Computed values

[rev-vdW-DF2] CH3* on Ir(111) bearing 2.5 pre-adsorbed N,N′-dimethylacetamidinate (Me-amd) ligands per nm², 1.61 nm² cell, Me-amd: N,N'-dimethylacetamidinate: shortest bond from adsorbate C to surface Ir = 2.12 Å, C-H bond length within the adsorbate = 1.10 Å